Simulation summary

PBE0-D3(BJ)/SMD//B3LYP-D4 with no outer waters predicts that the aqueous conversion of [Sr(NH2OH)(OH)(H2O)6]⁺ (dodecahedral, singlet, ligand bound by 1 amine N, protonated at O on N) to [Sr(NH2O)(H2O)6]⁺ (capped octahedral, singlet, ligand bound by 1 O on N) (balanced by liquid water; ligand, in any protonation state: hydroxylamine) (remark: not checked against measurements) has a Gibbs energy change under standard-state conditions at 25 °C of 11.4 kJ/mol.
ωB97M-V/SMD//B3LYP-D4 with no outer waters predicts that the aqueous conversion of [Ti(C7H4O3)(OH)4]²⁻ (octahedral, singlet, ligand bound by 1 carboxyl O and 1 phenolic O) to [TiO(C7H4O3)(OH)2]²⁻ (square pyramidal, singlet, ligand bound by 1 carboxyl O and 1 phenolic O) (balanced by liquid water; ligand, in any protonation state: salicylate) (remark: not checked against measurements) has a Gibbs energy change under standard-state conditions at 25 °C of -18.7 kJ/mol.
ωB97M-V/SMD//B3LYP-D4 with no outer waters gives the aqueous conversion of [Mo(HPO4)(H2O)5]⁺ (octahedral, quartet, ligand bound by 1 phosphoryl O, protonated at phosphoryl O) to [Mo(H2PO4)(OH)(H2O)4]⁺ (octahedral, quartet, ligand bound by 1 phosphoryl O, protonated at phosphoryl O ×2) (balanced by liquid water; ligand, in any protonation state: phosphate) (remark: not checked against measurements) a Gibbs energy change under standard-state conditions at 25 °C of -0.4 kJ/mol.
ωB97M-V/SMD//B3LYP-D4 with 12 explicit outer waters and a learned potential's vibrations predicts that the aqueous conversion of [Ce(C2H5O7P2)(OH)(H2O)4] (dodecahedral, singlet, ligand bound by 3 phosphoryl O, protonated at alcohol O and phosphoryl O) to [Ce(C2H5O7P2)(OH)(H2O)3] (pentagonal bipyramidal, singlet, ligand bound by 3 phosphoryl O, protonated at alcohol O and phosphoryl O) (balanced by liquid water; ligand, in any protonation state: 1-hydroxyethane-1,1-diphosphonate) (remark: not checked against measurements; unsure by about 10 kJ/mol) has a Gibbs energy change under standard-state conditions at 25 °C of 49.0 kJ/mol.
ωB97M-V/SMD//B3LYP-D4 with no outer waters gives the aqueous conversion of [B(H2PO4)2(OH)(H2O)] (tetrahedral, singlet, ligand bound by 2 phosphoryl O, protonated at phosphoryl O ×4) to [B(H2PO4)2(OH)] (trigonal planar, singlet, ligand bound by 2 phosphoryl O, protonated at phosphoryl O ×4) (balanced by liquid water; ligand, in any protonation state: phosphate) (remark: not checked against measurements) a Gibbs energy change under standard-state conditions at 25 °C of 7.1 kJ/mol.
ωB97M-V/SMD//B3LYP-D4 with no outer waters gives the aqueous conversion of [NbO(H3SiO4)2(OH)(H2O)2] (distorted octahedral, singlet, ligand bound by 2 O, protonated at O ×6) to [NbO(H3SiO4)2(OH)(H2O)] (square pyramidal, singlet, ligand bound by 2 O, protonated at O ×6) (balanced by liquid water; ligand, in any protonation state: silicate) (remark: not checked against measurements) a Gibbs energy change under standard-state conditions at 25 °C of 7.2 kJ/mol.
PBE0-D3(BJ)/SMD//B3LYP-D4 with no outer waters gives the aqueous conversion of [Cd(SO4)2(H2O)4]²⁻ (octahedral, singlet, ligand bound by 2 sulfuryl O) to [Cd(SO4)2(H2O)5]²⁻ (pentagonal bipyramidal, singlet, ligand bound by 2 sulfuryl O) (balanced by liquid water; ligand, in any protonation state: sulfate) (remark: not checked against measurements) a Gibbs energy change under standard-state conditions at 25 °C of 26.2 kJ/mol.
r²SCAN-D4/SMD//B3LYP-D4 with no outer waters gives the aqueous conversion of [La(C4H5O6)(H2O)7]²⁺ (square antiprismatic, singlet, ligand bound by 1 carboxyl O, protonated at alcohol O ×2 and carboxyl O) to [La(C4H5O6)(H2O)6]²⁺ (dodecahedral, singlet, ligand bound by 1 alcohol OH and 1 carboxyl O, protonated at alcohol O, carboxyl O and coordinated alcohol O) (balanced by liquid water; ligand, in any protonation state: L-tartrate) (remark: not checked against measurements) a Gibbs energy change under standard-state conditions at 25 °C of -5.3 kJ/mol.
LC-ωPBE-D3(BJ)/SMD//B3LYP-D4 with no outer waters predicts that the aqueous conversion of [Fe(C2H4NO2)3] (distorted octahedral, sextet, ligand bound by 3 amine N and 3 carboxyl O) to [Fe(C2H4NO2)2(C2H5NO2)(OH)] (octahedral, sextet, ligand bound by 2 amine N and 3 carboxyl O, protonated at amine N) (balanced by liquid water; ligand, in any protonation state: glycinate) (remark: not checked against measurements) has a Gibbs energy change under standard-state conditions at 25 °C of 27.5 kJ/mol.
LC-ωPBE-D3(BJ)/SMD//B3LYP-D4 with no outer waters gives the aqueous conversion of [VO(C3H3O4)(C3H4O4)(OH)]⁺ (distorted octahedral, singlet, ligand bound by 4 carboxyl O, protonated at carboxyl O ×3) to [VO(C3H3O4)(C3H4O4)(OH)(H2O)]⁺ (octahedral, singlet, ligand bound by 3 carboxyl O, protonated at carboxyl O ×3) (balanced by liquid water; ligand, in any protonation state: malonate) (remark: not checked against measurements) a Gibbs energy change under standard-state conditions at 25 °C of 20.5 kJ/mol.
r²SCAN-D4/SMD//B3LYP-D4 with no outer waters predicts that the aqueous conversion of [MoO3(C6H5O3)(OH)]²⁻ (distorted octahedral, singlet, ligand bound by 1 carbonyl O and 1 phenolic O) to [MoO3(C6H5O3)(OH)(H2O)]²⁻ (octahedral, singlet, ligand bound by 1 phenolic O) (balanced by liquid water; ligand, in any protonation state: maltolate) (remark: not checked against measurements) has a Gibbs energy change under standard-state conditions at 25 °C of 17.7 kJ/mol.
PBE0-D3(BJ)/SMD//B3LYP-D4 with no outer waters gives the aqueous conversion of [Hf(C2H4NO2)(C2H5NO2)(OH)(H2O)3]²⁺ (pentagonal bipyramidal, singlet, ligand bound by 1 amine N and 2 carboxyl O, protonated at amine N) to [Hf(C2H4NO2)(C2H5NO2)(OH)(H2O)4]²⁺ (dodecahedral, singlet, ligand bound by 1 amine N and 2 carboxyl O, protonated at amine N) (balanced by liquid water; ligand, in any protonation state: glycinate) (remark: not checked against measurements) a Gibbs energy change under standard-state conditions at 25 °C of 16.6 kJ/mol.
ωB97M-V/SMD//B3LYP-D4 with no outer waters predicts that the aqueous conversion of [TeO2F2]²⁻ (seesaw, singlet) to [TeOF2(OH)2]²⁻ (square pyramidal, singlet) (H₂O(l) used to balance the equation) (remark: not checked against measurements) has a Gibbs energy change under standard-state conditions at 25 °C of 23.9 kJ/mol.
ωB97M-V/SMD//B3LYP-D4 with 12 explicit outer waters and a learned potential's vibrations gives the aqueous conversion of [Ni(NH2OH)(OH)(H2O)4]⁺ (octahedral, triplet, ligand bound by 1 amine N, protonated at O on N) to [Ni(NH2O)(H2O)5]⁺ (octahedral, triplet, ligand bound by 1 amine N) (balanced by liquid water; ligand, in any protonation state: hydroxylamine) (remark: not checked against measurements; unsure by about 10 kJ/mol) a Gibbs energy change under standard-state conditions at 25 °C of 5.0 kJ/mol.
r²SCAN-D4/SMD//B3LYP-D4 with no outer waters predicts that the aqueous conversion of [WO2(C3H3O4)2(H2O)] (distorted octahedral, singlet, ligand bound by 3 carboxyl O, protonated at carboxyl O ×2) to [WO2(C3H3O4)(C3H4O4)(OH)] (octahedral, singlet, ligand bound by 3 carboxyl O, protonated at carboxyl O ×3) (balanced by liquid water; ligand, in any protonation state: malonate) (remark: not checked against measurements) has a Gibbs energy change under standard-state conditions at 25 °C of -11.5 kJ/mol.
PBE0-D3(BJ)/SMD//B3LYP-D4 with no outer waters predicts that the aqueous conversion of [Ga(C8H4O4)(H2O)4]⁺ (octahedral, singlet, ligand bound by 2 carboxyl O) to [Ga(C8H5O4)(OH)(H2O)4]⁺ (octahedral, singlet, ligand bound by 1 carboxyl O, protonated at carboxyl O) (balanced by liquid water; ligand, in any protonation state: phthalate) (remark: not checked against measurements) has a Gibbs energy change under standard-state conditions at 25 °C of 4.8 kJ/mol.
r²SCAN-D4/SMD//B3LYP-D4 with no outer waters gives the aqueous conversion of [Fe(C5H11NO2S)(OH)(H2O)4]²⁺ (octahedral, sextet, ligand bound by 1 carboxyl O, protonated at amine N) to [Fe(C5H11NO2S)(OH)(H2O)3]²⁺ (octahedral, sextet, ligand bound by 1 carboxyl O and 1 thioether S, protonated at amine N) (balanced by liquid water; ligand, in any protonation state: L-methioninate) (remark: not checked against measurements) a Gibbs energy change under standard-state conditions at 25 °C of -5.6 kJ/mol.
r²SCAN-D4/SMD//B3LYP-D4 with no outer waters gives the aqueous conversion of [Zr(C8H4O4)(OH)2(H2O)3] (capped octahedral, singlet, ligand bound by 2 carboxyl O) to [Zr(C8H4O4)(OH)2(H2O)2] (octahedral, singlet, ligand bound by 2 carboxyl O) (balanced by liquid water; ligand, in any protonation state: phthalate) (remark: not checked against measurements) a Gibbs energy change under standard-state conditions at 25 °C of -1.2 kJ/mol.
r²SCAN-D4/SMD//B3LYP-D4 with no outer waters gives the aqueous conversion of [ReO3(C4H5O6)(H2O)] (distorted octahedral, singlet, ligand bound by 1 alcohol O and 1 carboxyl O, protonated at alcohol O and carboxyl O ×2) to [ReO3(C4H5O6)] (trigonal bipyramidal, singlet, ligand bound by 1 alcohol O and 1 alcohol OH, protonated at carboxyl O ×2 and coordinated alcohol O) (balanced by liquid water; ligand, in any protonation state: L-tartrate) (remark: not checked against measurements) a Gibbs energy change under standard-state conditions at 25 °C of 0.2 kJ/mol.
ωB97M-V/SMD//B3LYP-D4 with 12 explicit outer waters and a learned potential's vibrations predicts that the aqueous conversion of [Hf(C6H4O2)(H2O)6]²⁺ (dodecahedral, singlet, ligand bound by 2 phenolic O) to [Hf(C6H5O2)(OH)(H2O)5]²⁺ (dodecahedral, singlet, ligand bound by 1 phenolic O and 1 phenolic OH, protonated at coordinated phenolic O) (balanced by liquid water; ligand, in any protonation state: catecholate) (remark: not checked against measurements; unsure by about 10 kJ/mol) has a Gibbs energy change under standard-state conditions at 25 °C of 10.0 kJ/mol.
LC-ωPBE-D3(BJ)/SMD//B3LYP-D4 with no outer waters gives the aqueous conversion of [TiO(C2H4O2)2(H2O)3]²⁺ (distorted octahedral, singlet, ligand bound by 2 carboxyl O, protonated at carboxyl O ×2) to [Ti(C2H3O2)(C2H4O2)(OH)(H2O)3]²⁺ (octahedral, singlet, ligand bound by 2 carboxyl O, protonated at carboxyl O) (balanced by liquid water; ligand, in any protonation state: acetate) (remark: not checked against measurements) a Gibbs energy change under standard-state conditions at 25 °C of 19.9 kJ/mol.
PBE0-D3(BJ)/SMD//B3LYP-D4 with no outer waters gives the aqueous conversion of [Bi(C3H4N2)2(H2O)6]³⁺ (distorted dodecahedral, singlet, ligand bound by 2 ring N, protonated at ring N ×2) to [Bi(C3H4N2)2(H2O)4]³⁺ (octahedral, singlet, ligand bound by 2 ring N, protonated at ring N ×2) (balanced by liquid water; ligand, in any protonation state: pyrazole) (remark: not checked against measurements) a Gibbs energy change under standard-state conditions at 25 °C of -3.7 kJ/mol.
r²SCAN-D4/SMD//B3LYP-D4 with no outer waters gives the aqueous conversion of [Y(C2H6O7P2)(H2O)7]⁺ (capped square antiprismatic, singlet, ligand bound by 2 phosphoryl O, protonated at alcohol O and phosphoryl O ×2) to [Y(C2H6O7P2)(H2O)5]⁺ (capped trigonal prismatic, singlet, ligand bound by 2 phosphoryl O, protonated at alcohol O and phosphoryl O ×2) (balanced by liquid water; ligand, in any protonation state: 1-hydroxyethane-1,1-diphosphonate) (remark: not checked against measurements) a Gibbs energy change under standard-state conditions at 25 °C of -6.9 kJ/mol.
PBE0-D3(BJ)/SMD//B3LYP-D4 with no outer waters predicts that the aqueous conversion of [Hg(C2HO4)(H2O)5]⁺ (octahedral, singlet, ligand bound by 1 carboxyl O, protonated at carboxyl O) to [Hg(C2HO4)(H2O)3]⁺ (trigonal bipyramidal, singlet, ligand bound by 2 carboxyl O, protonated at carboxyl O) (balanced by liquid water; ligand, in any protonation state: oxalate) (remark: not checked against measurements) has a Gibbs energy change under standard-state conditions at 25 °C of -1.7 kJ/mol.